Computed values

zinc-blende GaP [F-43m, No. 216], Cr_Ga, ground-state structure at each charge state q by DD-r2SCAN (remark: not checked against measurements) → transition level above valence band (+1/0) 0.39 eV, pressure coefficient of the transition level's height above the valence band (+1/0) 3 meV/GPa, pressure coefficient of the transition level's depth below the conduction band (+1/0) -21 meV/GPa; vs measured: GaP (F-43m): defect level above the valence band = 0.5 eV (for Cr, donor (0/+), substitutional on cation site)
dangling-bond C adatom (over second-layer C, Si3 backbonds) near N-treated SiO2/4H-SiC on the polar faces, 0.5 Å into the amorphous SiO2 from interface 1, the Si face, (0001), of 4H-SiC against nitrided SiO2, total charge +1, reaction: C-H → bare C + H in a nearby bond by HISS + transition-state theory with a kT/h prefactor (remark: one path at one site in one model; a route with other bond changes is lower; the bonds that change differ from those named; an end point may not be fully relaxed; more than one step, with one saddle converged; the same calculation in HSE06 missed its lab check) → log10 of the zero-point-corrected forward rate per second (at 125 °C) -19.8, log10 of the zero-point-corrected forward rate per second (at 400 °C) -6.2
amorphous InGaZnO4 generated with a cooling rate of 3 K/ps, metal with a share of the trapped electrons at an O vacancy holding one H (charge -1; with two electrons trapped on metals) by LAK ΔSCF on r2SCAN geometries (remark: not checked against measurements; a learned potential made the glass; most sites may ionize in a larger cell; most sites are probably less stable than at charge +1) → scatter (1σ) of the core-level Zn 2p binding-energy shift (over 9 sites where that is Zn) 0.19 eV
zinc-blende BN, Fe_B, charge -1, spin 2, about D2d symmetry, nucleus: B with 4 N at 1.50 to 1.59 Å, 2.6 Å from the atom with the most spin, mean of 8 alike by hybrid DFT (HSE06) (remark: in a test radical the isotropic part was over 25% off the all-electron value) → isotropic ¹¹B hyperfine coupling a 0.78 MHz, axial ¹¹B hyperfine coupling b (A∥ = a + 2b) 1.27 MHz
amorphous In-Ga oxide (In:Ga = 2:1), Ga atom (bonded to 4 O at 1.81 to 1.85 Å), defect-free, quenched sample 6 by r2SCAN with semicore states (remark: such values missed their lab check; a learned potential made the glass; the sign means little, as η is near 1) → quadrupole coupling C_Q of ⁷¹Ga 13.1 MHz
a-In2O3, In atom (with a share of the trapped electrons; neighbours O at 2.05, 2.13 and 2.23 Å; nearest metal In at 3.00 Å; 4.37 Å from the defect) at interstitial H (charge -1; as a hydroxyl; nearest metals In at 2.3 Å, In at 2.6 Å, In at 2.7 Å, In at 2.9 Å and In at 3.0 Å) by LAK on r2SCAN geometries (remark: such values missed their lab check, which had only other elements; a learned potential made the glass; metals trap two of the electrons, and in HSE06 such forms are almost never as stable as charge +1; includes a lasting rearrangement of the glass) → quadrupole coupling C_Q of ¹¹⁵In -300 MHz, field-gradient asymmetry η 0.51
amorphous Ga-Zn oxide (Ga:Zn = 1:2), O atom (neighbours Zn at 1.90 Å (which has 4 O), Zn at 1.92 Å (4 O), Zn at 1.93 Å (4 O)), defect-free, quenched sample 7, 1 eV broadening, energy scale calibrated to ZnO's measured peak by r2SCAN with a full core hole (remark: such values missed their lab check; a learned potential made the glass) → onset of the O K-edge absorption (where the cross-section reaches 0.25 Mb) 531.45 eV, centroid of the O K-edge absorption (over 528 to 548 eV) 538.41 eV, peak energy of the O K-edge absorption (1st of 4 peaks) 533.0 eV, peak energy of the O K-edge absorption (2nd of 4 peaks) 534.4 eV, peak energy of the O K-edge absorption (3rd of 4 peaks) 536.7 eV, peak energy of the O K-edge absorption (4th of 4 peaks) 541.3 eV
rutile SnO2, Cr_Sn, ground-state structure at each charge state q by DFT (r2SCAN) (remark: not checked against measurements) → relaxation volume (charge -1, Fermi level at the valence band top) -4.0 Å³, relaxation volume (charge -1, Fermi level at the conduction band bottom) -12.5 Å³
aqueous Si-O scission with HF as the etching species (Si(OH)2F-OSi(OH)3 cluster for SiO2), 1 extra explicit H2O, 1 M etchant, associative mechanism by ωB97M-V/SMD//B3LYP-D4 (remark: this method missed its lab check) → Gibbs energy of the reactant complex relative to the separated reactants (25 °C) 20.6 kJ/mol, Gibbs energy of the first transition state relative to the separated reactants (Si-F forms and H transfer, 25 °C) 45.6 kJ/mol, Gibbs energy of the first intermediate relative to the separated reactants (adduct, 25 °C) 33.6 kJ/mol, Gibbs energy of the second intermediate relative to the separated reactants (adduct, 25 °C) 18.4 kJ/mol, Gibbs energy of the third transition state relative to the separated reactants (2 H transfers, 25 °C) 54.9 kJ/mol, Gibbs energy of the third intermediate relative to the separated reactants (adduct, 25 °C) 32.5 kJ/mol
layered hexagonal (held flat) GaN with Zn on 16.7% of the cation sites and Ti on 16.7% of the cation sites, clamped to the wurtzite phase's (0001) plane at 0% biaxial strain, one quasi-random Ga32Zn8Ti8N48 cell by r2SCAN+rVV10 → mean Bader charge of Ga 1.69 e, mean Bader charge of Zn 1.13 e, mean Bader charge of Ti 2.04 e, mean Bader charge of N -1.66 e
layered hexagonal (held flat) AlN with Zn on 16.7% of the cation sites and Zr on 16.7% of the cation sites, clamped to the wurtzite phase's (0001) plane at +2% biaxial strain, one quasi-random Al32Zn8Zr8N48 cell by DFT-LDA (remark: not checked against measurements) → lattice constant a 3.264 Å, lattice constant c 4.468 Å
amorphous multicomponent oxide with In, Ga and Zn cations in a mole ratio of 2:1:1, In atom (bonded to 6 O; 3.60 Å from the defect) at an O vacancy holding one H (charge +1; as H on metal; the missing O was bonded to 1 In, 2 Ga and 1 Zn; nearest metals Ga at 1.8 Å, Zn at 1.8 Å, In at 2.2 Å, Ga at 2.9 Å and In at 3.7 Å) by DFT (r2SCAN) (remark: such values missed their lab check, which had only other elements; a learned potential made the glass) → quadrupole coupling C_Q of ¹¹⁵In -152 MHz, field-gradient asymmetry η 0.83